DFT results

We ran r2SCAN meta-GGA on a neutral H vacancy defect (Vac_H) in trigonal BeAcGeH (P3m1) (36-site supercell) and found that its total magnetization of the cell is 1 Bohr magnetons and its largest single-site spin moment (m_max) is 0.064 Bohr magnetons.
When Y replacing Nb (Y_Nb) in palmierite-type Ba3Nb2O8 (R-3m) (1-in-4 replacement) is calculated with DSH, the total magnetization of the cell is 2 Bohr magnetons and the largest single-site spin moment (m_max) is 0.638 Bohr magnetons.
When a neutral Al vacancy in Al2TeSe4 (I4/m) (28-atom cell) is calculated with optB88-vdW (remark: doubtful), the total magnetization of the cell is 0.005 Bohr magnetons and the largest single-site spin moment (m_max) is 0.001 Bohr magnetons.
We ran r²SCAN+D3(BJ) on a neutral Rb vacancy defect (Vac_Rb) in monoclinic RbCuCl3 (C2/c) (40-site supercell) (remark: doubtful: the moment doesn't fit the electron count, so bands are partly filled on this k-mesh) and found that its total magnetization of the cell is 7.726 Bohr magnetons and its largest single-site spin moment (m_max) is 0.669 Bohr magnetons.
When a neutral Te-on-Pb antisite (next to 6 Se) in Pb8SSe6Te (Cmmm) (32-atom cell) is calculated with DFT-LDA (remark: doubtful), the total magnetization of the cell is 0.444 Bohr magnetons and the largest single-site spin moment (m_max) is 0.264 Bohr magnetons.
When a neutral F vacancy defect (Vac_F) in tavorite-type LiCoSO4F (32-site supercell) is calculated with r2SCAN meta-GGA, the total magnetization of the cell is 11 Bohr magnetons and the largest single-site spin moment (m_max) is 2.603 Bohr magnetons.
We ran r2SCAN meta-GGA on a neutral Sr vacancy defect (Vac_Sr) in tetragonal SrMnSn (P4/nmm) (24-site supercell) (remark: doubtful) and found that its total magnetization of the cell is 0.164 Bohr magnetons and its largest single-site spin moment (m_max) is 4.340 Bohr magnetons.
When Pt replacing Li (Pt_Li) in rhombohedral LiLa2FeO6 (R-3) (1-in-4 replacement) is calculated with PBEsol+SOC (remark: not the ground state; doubtful: the moment doesn't fit the electron count, so bands are partly filled on this k-mesh), the total magnetization of the cell is 14.57 Bohr magnetons, the largest single-site spin moment (m_max) is 3.028 Bohr magnetons and the maximum absolute m_orb over all atomic sites is 0.018 Bohr magnetons.
When a neutral S antisite on the P site (S_P) in a sheet of AlPSiS (48-site supercell) is calculated with r²SCAN+D4 (remark: doubtful), the total magnetization of the cell is 1 Bohr magnetons.
When As substituting for Te in NbTeBr3 (P2/c) (1 in 8) is calculated with DFT-LDA, the total magnetization of the cell is 0.966 Bohr magnetons and the largest single-site spin moment (m_max) is 0.321 Bohr magnetons.
When vanadium replacing Zn in rock-salt ZnO (3.7% V substitution) is calculated with BLYP (remark: doubtful: the moment doesn't fit the electron count, so bands are partly filled on this k-mesh), the total magnetization of the cell is 2.741 Bohr magnetons and the largest single-site spin moment (m_max) is 2.494 Bohr magnetons.
We ran DFT-LDA on a neutral N vacancy defect (Vac_N) (next to 3 Hf and 2 Zr) in orthorhombic Hf2ZrN4 (Cmcm) (42-site supercell) (remark: doubtful) and found that its total magnetization of the cell is 0.002 Bohr magnetons and its largest single-site spin moment (m_max) is 0.000 Bohr magnetons.
We ran DFT (PBEsol) on Nb substituting for Zn in chalcopyrite ZnSiAs2 (I-42d) (1 in 10) and found that its total magnetization of the cell is 1 Bohr magnetons and its largest single-site spin moment (m_max) is 0.531 Bohr magnetons.
When Pt replacing Co (Pt_Co) in tetragonal CoNi2Zn (I4/mmm) (1-in-8 replacement) is calculated with r²SCAN+rVV10 (remark: doubtful), the total magnetization of the cell is 20.9 Bohr magnetons.
We ran DFT (PBEsol) on H replacing O (H_O) (site 2 of 3) in monoclinic ZrMoO5 (C2/c) (1-in-20 replacement) and found that its total magnetization of the cell is 1 Bohr magnetons.
When As replacing Zn (As_Zn) in Zn2SiO4 phase II (1-in-8 replacement) is calculated with DFT (PBEsol), the total magnetization of the cell is 1 Bohr magnetons and the largest single-site spin moment (m_max) is 0.253 Bohr magnetons.